crystal & system & method & remark & ²⁷Al principal hyperfine constant A$_{ii}$ (smallest in magnitude) [MHz] & principal ²⁷Al hyperfine coupling of second-largest magnitude [MHz] & largest-magnitude principal component of A(²⁷Al) [MHz] \\
\hline
AlN (aluminum nitride) & zirconium–titanium complex ($\mathrm{Zr_{Al}}$–$\mathrm{Ti_{Al}}$), charge 0, spin 1, about Cs symmetry, nucleus: Al with 4 N at 1.86 to 1.89 Å, 5.46 Å from the atom with the most spin, mean of 2 alike & DFT-HSE06 & the ground state is unsure; the isotropic part lacks core polarization & 5.16 & 5.38 & 6.66 \\